Simulation summary

GaAl2As3 (Cm), Be_Al, site fraction 1/10; r2SCAN meta-GGA; lattice constant a: 6.907 Å; lattice constant b: 11.96 Å; lattice constant c: 3.984 Å; mean distance from the doped site to its 4 nearest neighbours: 2.291 Å; change in volume per atom: -1.755 %